Compound & Symmetry & System & Theory & Result \\
\hline
monoclinic PbMgI4 & C2/m & - & an optimally tuned hybrid (PBE-based, with a spin-orbit correction) & calculated Eg^dir − Eg (optimally tuned hybrid) 0.22 eV \\
orthorhombic GaTi4VO12 & Cmm2 & - & r2SCAN+rVV10 & atomic volume 10 Å³/atom \\
orthorhombic LiTiON & Pmmn & (001) slab & band alignment in G0W0 (on r2SCAN's bands) & IP (G0W0) 4.96 eV; depth of the G0W0 conduction band minimum below the vacuum level at the most stable surface 2.70 eV \\
tetragonal Na3Y8Ir9 & P4/mmm & - & r2SCAN+rVV10 & density 9.97 g/cm³; signed distance to the hull of all other phases (positive above) 134 meV per atom; cohesion energy 5.91 eV per atom; Fermi-level density of states 0.31 per eV per atom \\
trigonal PbNiMnO6 & P312 & - & r2SCAN+U & net spin moment 0.0 μB per atom \\
rhombohedral NaSr3TaO6 & R-3c & - & r2SCAN & E_f -3.0 eV per atom \\
Cs3Br2 & R-3m & - & vdW-DF3-opt2 & E_f -1.4 eV per atom \\
Ge: germanium with 1 B, 1 C and 1 H added, and 2 Ge removed, structure 2ba5be & - & - & PBEsol & E − E_initial 0.10 eV \\